Simulation summary

Compound, Symmetry, Theory, Remark, Enthalpy of formation [eV per atom], expt.
K2VCl3F, Immm, r2SCAN meta-GGA, not the ground state, -2.29, -
Zr2HgN, Cmcm, vdW-DF3-opt1, -, -1.21, -
CsHS3, P21, PET-OMat-S (machine-learned potential), -, -0.49, -
H4SnNCl3, "R3, no. 146", r²SCAN+rVV10, -, -0.84, -
Ga5NSb4, "Cm, no. 8", GGA-PBEsol, -, -0.03, -
CdBeSSe, "Pmn2_1, no. 31", r²SCAN+D3(BJ)-ATM, doubtful: it includes the strain energy of another functional's geometry, -0.88, -
MgB2C2, "Pnnm, no. 58", r2SCAN meta-GGA, -, -0.28, -
Cu2ZnPbSe4, "I-4, no. 82", PET-OMAD-S (machine-learned potential), -, -0.29, -
Ba2Mg2AlGa5, "C222, no. 21", r2SCAN meta-GGA, -, -0.44, -
Sr4Zn, "I4/m, no. 87", r²SCAN+SOC, doubtful: it includes the strain energy of another functional's geometry, -0.05, -
Pb4SnTe5, "R-3m, no. 166", MACE-MPA-0 (machine-learned potential), -, -0.41, -
RuAl2, "Fm-3m, no. 225", DFT-LDA, -, -0.31, -
Cs5F4Cl, C2/m, rMS-RPBEl, doubtful: it includes the strain energy of another functional's geometry, -2.34, -
Au8SF6, "R-3, no. 148", GGA-PBEsol, -, -0.37, -
InGa2Al2Sb5, Imm2, rSCAN, doubtful: it includes the strain energy of another functional's geometry, -0.24, -
W2N, "Pnnm, no. 58", HSE06 hybrid DFT, doubtful: it includes the strain energy of another functional's geometry, 0.00, "W2N (Fm-3m): formation enthalpy = -17 kcal/mol, or -0.246 eV/atom (298 K)"